Calculated properties

(110) chalcopyrite lithium aluminum ditelluride surface, 15.7 Å thick
functional: HSE06
calculated direct gap Eg,dir: 3.003 eV

(010) Be2SSe4Zn3 surface in Cm, 7.6 Å thick
functional: r2SCAN
calculated direct gap Eg,dir: 3.150 eV

(100) Ag2GeMgO4 surface in I-4, 12.5 Å thick
functional: HSE12s
calculated direct gap Eg,dir: 1.998 eV

HS2Ta in R3m
functional: rev-vdW-DF2
calculated direct gap Eg,dir: 2.073 eV

W2MoS4Te2 in Cm, sheet, 1 layer
functional: rev-vdW-DF2
calculated direct gap Eg,dir: 1.552 eV

Hf2Ti2SnS10 in C2/m, sheet, 2 layers
functional: HSE12s
calculated direct gap Eg,dir: 1.723 eV
orientationally averaged effective hole mass (harmonic average): 0.334 m_0

Bi2S2Se in R-3m
functional: HSE06+D3
calculated direct gap Eg,dir: 1.528 eV

Ga6SSe5 in Cm, nanosheet, layer count 1
functional: LDA
calculated direct gap Eg,dir: 2.072 eV